[LAK on r²SCAN geometries] low-density a-InGaZnO4 (ρ = 4.75 g/cm³), O atom (bonded to 2 Ga and 1 Zn at 1.85 to 2.00 Å), defect-free, melt-quenched sample 6 (remark: such values missed their lab check; a learned potential made the glass): C_Q(¹⁷O) = 4.45 MHz
[LAK on r²SCAN geometries] amorphous In-Ga-Zn-O (In:Ga:Zn = 5:1:6), O atom (bonded to 1 In and 3 Zn; 3.82 Å from the defect) at an O vacancy holding one H (charge +1; as H on metal; the missing O was bonded to 4 In; nearest metals In at 1.9 Å, In at 2.3 Å, In at 2.3 Å, In at 2.4 Å and In at 3.8 Å) (remark: such values missed their lab check; a learned potential made the glass): C_Q(¹⁷O) = -2.10 MHz
[LAK on r²SCAN geometries] amorphous In-Zn mixed oxide with a molar In-to-Zn ratio of 1:3, O atom (bonded to 1 In and 3 Zn; 3.37 Å from the defect) at interstitial H (charge +1; as a hydroxyl; nearest metals Zn at 2.4 Å, Zn at 2.5 Å, Zn at 2.5 Å, Zn at 2.5 Å and In at 2.6 Å) (remark: such values missed their lab check; a learned potential made the glass): C_Q(¹⁷O) = 3.39 MHz